When MnBa₃Sb₂O₆ (101̄0) in P3̄m1, trigonal (film thickness 10.0 Å) is calculated with r2SCAN, the electron affinity is 2.19 eV.

We ran EV93 on BaTeI (0 1 0) in Immm, orthorhombic (film thickness 13.0 Å) and found that its electron affinity is 2.91 eV.

When a sheet of GeO in Pca21 (2 layers) is calculated with PBEsol, the electron affinity is 3.04 eV.

We ran r2SCAN on Ge₄S₂SeTe (0 1 0) in P2₁/m, monoclinic (film thickness 3.9 Å) and found that its electron affinity is 3.97 eV.

When the (010) surface of Sr3RuC4 in C2/m (3.7 Å film) is calculated with HSE06, the electron affinity is 1.49 eV.

We ran HSE06 on Cd₄MgO₅ (1 1 0) in I4/mmm, tetragonal (film thickness 4.6 Å) and found that its electron affinity is 3.90 eV.

We ran LDA on SiGe (1 1 0) in Fmmm, orthorhombic (H-passivated thin film, t = 12.7 Å) and found that its electron affinity is 4.00 eV.

When Ag₂BaGeS₄ (0 0 1) in I222, orthorhombic (film thickness 11.9 Å) is calculated with HLE17, the electron affinity is 4.39 eV.